DFT results

reaction cod* → cyclo[CH2CH2CHCHCH2CHCHCH]* + H* on Al/Cu-terminated θ-CuAl2(101), cod: 1,5-cyclooctadiene / harmonic transition-state theory on r2SCAN+rVV10//rev-vdW-DF2 (remark: the same calculation in rev-vdW-DF2 missed its lab check on barriers) / log10 of the forward rate constant in s⁻¹ (200 °C) 5.8 / log10 of the forward rate constant in s⁻¹ (300 °C) 6.9 / log10 of the forward rate constant in s⁻¹ (400 °C) 7.8 / log10 of the backward rate constant in s⁻¹ (300 °C, per site at unit coverages) 5.0 / log10 of the reaction probability per collision from the gas (300 °C) -3.7
decomposition of surface-bound H2O2 to surface-bound OOH and H on Rh(111) with 6.0 coadsorbed Cl atoms per nm², in-plane cell area 1.01 nm² / harmonic transition-state theory on r2SCAN+rVV10//rev-vdW-DF2 (remark: the same calculation in rev-vdW-DF2 missed its lab check on clean surfaces' barriers; an adsorbed state may be short-lived; the slab's lower magnetic state isn't used) / log10 of the forward rate constant in s⁻¹ (200 °C) 5.8 / log10 of the forward rate constant in s⁻¹ (300 °C) 6.9 / log10 of the forward rate constant in s⁻¹ (400 °C) 7.7 / log10 of the backward rate constant in s⁻¹ (300 °C, per site at unit coverages) 10.1
the reaction Cu(CH3C(CH2)CH3)* → Cu* + CH3C(CH2)CH3* on Al/Cu-terminated η2-CuAl(001) (axes b < c < a) / harmonic transition-state theory on r2SCAN+rVV10//rev-vdW-DF2 (remark: the same calculation in rev-vdW-DF2 missed its lab check on barriers) / log10 of the forward rate constant in s⁻¹ (200 °C) 1.0 / log10 of the forward rate constant in s⁻¹ (300 °C) 3.1 / log10 of the forward rate constant in s⁻¹ (400 °C) 4.6 / log10 of the backward rate constant in s⁻¹ (300 °C, per site at unit coverages) 5.8
reaction Mo(N(CH3)2)4* → Mo(N(CH3)2)3* + N(CH3)2* on Mo(110) precovered with 5.7 CH3 per nm², in-plane cell area 1.75 nm² / harmonic transition-state theory on r2SCAN+rVV10//rev-vdW-DF2 (remark: the same calculation in rev-vdW-DF2 missed its lab check on clean surfaces' barriers; may be too fast, as any rise to the separated fragments isn't counted) / log10 of the forward rate constant in s⁻¹ (200 °C) 7.8 / log10 of the forward rate constant in s⁻¹ (300 °C) 8.6 / log10 of the forward rate constant in s⁻¹ (400 °C) 9.2
decomposition of surface-bound (CH3)3CNH2 to surface-bound CH3C(CH2)(CH3)NH2 and H on Ru(0001) with 11.8 coadsorbed F atoms per nm², in-plane cell area 1.02 nm² / harmonic transition-state theory on rev-vdW-DF2 (remark: this method missed its lab check on clean surfaces' barriers; the barrier may be too high, as the path starts above the reactants' lowest state; may be too fast, as any rise to the separated fragments isn't counted) / log10 of the forward rate constant in s⁻¹ (200 °C) -0.8 / log10 of the forward rate constant in s⁻¹ (300 °C) 1.4 / log10 of the forward rate constant in s⁻¹ (400 °C) 2.9
SiH2I2* → SiHI2* + H* step on Si-terminated t-MoSi2(112) at a N(CH3)2 precoverage of 4.0 nm⁻², in-plane cell area 1.24 nm² / harmonic transition-state theory on RPBE//rev-vdW-DF2 (remark: the reactant is unbound in this method, so this means little) / log10 of the forward rate constant in s⁻¹ (200 °C) -9.1 / log10 of the forward rate constant in s⁻¹ (300 °C) -5.5 / log10 of the forward rate constant in s⁻¹ (400 °C) -2.9
the reaction CHOH* → HCO* + H* on Si/Ti-terminated Ti5Si3(0001) / harmonic transition-state theory on rev-vdW-DF2 (remark: this method missed its lab check on barriers; the program warned about an electronic state) / log10 of the forward rate constant in s⁻¹ (200 °C) 9.0 / log10 of the forward rate constant in s⁻¹ (300 °C) 9.8 / log10 of the forward rate constant in s⁻¹ (400 °C) 10.3 / log10 of the backward rate constant in s⁻¹ (300 °C, per site at unit coverages) -11.3
the reaction cyclo[CH(CH3)CH2N(CH3)2SiHO]* → SiHN(CH2CH(CH3)(O))(CH3)2* on Ni(111) / harmonic transition-state theory on optB88-vdW//rev-vdW-DF2 (remark: the same calculation in rev-vdW-DF2 missed its lab check on barriers) / log10 of the forward rate constant in s⁻¹ (200 °C) -0.9 / log10 of the forward rate constant in s⁻¹ (300 °C) 1.4 / log10 of the forward rate constant in s⁻¹ (400 °C) 3.0 / log10 of the backward rate constant in s⁻¹ (300 °C) 9.6